r2SCAN meta-GGA predicts that InGaAlN3 (Cc) has a hole mass (harmonic mean over directions) of 0.484 m_e.

DFT (PBEsol) gives RbTlSnF6 (P3m1) (remark: doubtful) a hole mass (harmonic mean over directions) of 1.780 m_e.

DFT-LDA gives Ba2TlReO6 (Fm-3m) (remark: doubtful: the gap is so narrow that the bands may be inverted) a hole mass (harmonic mean over directions) of 0.329 m_e.

GLLB-SC predicts that Si2N2O (Cmc21) (+1.2% uniaxial strain along [100]) has a hole mass (harmonic mean over directions) of 1.900 m_e.

SCAN gives Pb2GaNbO6 (P4/mmm) a hole mass (harmonic mean over directions) of 0.489 m_e.

DFT (PBEsol) gives beta-NaFeO2-type ZnGeN2 (+3% shear strain between [001] and [010]) a hole mass (harmonic mean over directions) of 0.479 m_e, an energy relative to the unstrained cell of 2.790 meV/atom and a shear stress of 2.626 GPa.

PBE+D3 gives ordered ZnS0.5Se0.5 (R3m) a hole mass (harmonic mean over directions) of 0.294 m_e.

DFT (PBEsol) predicts that Mg4HfSiO8 (F-43m) has a hole mass (harmonic mean over directions) of 2.658 m_e, a shear modulus (Hill average) of 72.10 GPa, a Young's modulus (Hill average) of 188.1 GPa, an elastic constant C11 of 240.7 GPa and an elastic constant C12 of 119.5 GPa.

DFT (PBEsol) predicts that 6H-SiC (P63mc) (+4.5% biaxial strain in the (0001) plane) has a hole mass (harmonic mean over directions) of 0.514 m_e, an energy relative to the unstrained cell of 70.15 meV/atom and a mean in-plane stress, positive in tension of 22.13 GPa. Experiment gives SiC (6H, P63mc) a hole mass of 1 m_e (p-type, Hall measurements).

MS2 gives cubic K2SiF6 (remark: doubtful) a hole mass (harmonic mean over directions) of 5.588 m_e.

DFT (PBE) gives Cs2Cu2TiSe4 (P42/mcm) (remark: doubtful) a hole mass (harmonic mean over directions) of 1.072 m_e.

SCAN gives Pb8S6SeTe (R-3m) (remark: doubtful) a hole mass (harmonic mean over directions) of 0.139 m_e.